First-principles data

rVV10 run on CuC2P3 (Cmcm) (remark: without LO-TO splitting) finished: highest optical phonon frequency at Γ = 1239 1/cm
r2SCAN+rVV10 run on MnScAsO (P4/nmm), (001)-plane biaxial strain: +0.5% finished: total magnetic moment per atom = 0.86 Bohr magnetons per atom
r²SCAN run on VAu7 (Fm-3m), on the lattice of VRh7 finished: lowest q = 0 optical phonon frequency ν_opt (minus sign if imaginary) = 86.08 1/cm
PBEsol run on Hg2PbZnSeTe3 (Pmm2) (remark: without LO-TO splitting) finished: highest optical phonon frequency at Γ = 199 1/cm
r2SCAN-L run on PdBaTe (F-43m), lattice parameters set to CaPdTe values finished: calculated bandgap energy = 0.96 eV
r²SCAN run on SnBe2SiP4 (I-4), (001)-plane biaxial strain: +3% finished: V/N = 18.9 Å^3/atom
MVS run on Ti2Si3C5 (Imm2) (remark: doubtful) finished: mh* (harmonic average over directions) = 0.788 m_e
HISS run on GaNiY2 (P4/mmm) finished: mean density of states in a window of roughly ±0.2 eV centred on EF = 0.400 states/eV per atom
PBEsol run on LiRb2Sb (F-43m) finished: enthalpy of formation = -0.34 eV per atom
PBEsol run on Zn3CaTe4 (P-4m2) (remark: without LO-TO splitting) finished: highest optical phonon frequency at Γ = 240 1/cm
MACE-MPA-0+D3(BJ) (machine-learned potential) run on CuAuAl2S4 (I-4) finished: V/N = 19.4 Å^3/atom
PBEsol run on Zn4ScSr (Pmmm) finished: mean density of states in a window of roughly ±0.2 eV centred on EF = 0.591 states/eV per atom, Voigt–Reuss–Hill shear modulus = 31.14 GPa, E_Hill = 78.37 GPa, νH = 0.258, longitudinal sound velocity vl (polycrystalline) = 4.132 km s⁻¹, polycrystalline transverse sound velocity = 2.358 km s⁻¹
TASK run on V4FeW3 (Im-3m), +1.8% shear strain between [110] and [001] finished: mean density of states in a window of roughly ±0.2 eV centred on EF = 0.442 states/eV per atom
rVV10 run on HfSc2In (P4/mmm) finished: mean density of states in a window of roughly ±0.2 eV centred on EF = 0.993 states/eV per atom, ⟨vF⟩ = 3.085 10⁵ m/s
PBEsol run on AlCo3Mn2 (Cmmm), (100)-plane biaxial strain: +2.25% finished: lowest q = 0 optical phonon frequency ν_opt (minus sign if imaginary) = 145.6 1/cm
optB88-vdW run on CdSb2 (I4_122) finished: V/N = 32.5 Å^3/atom